substitutional fluorine impurity (F_O) in low-density (5.24 g cm⁻³) amorphous InGaZnO4, in place of an O atom that had two Ga neighbors at 1.86 and 1.88 Å and one Zn neighbor at 2.04 Å by DFT-HSE06 (remark: a learned potential made the glass; not checked against measurements; one site in one model) -> E_c − ε(−/+) -0.68 eV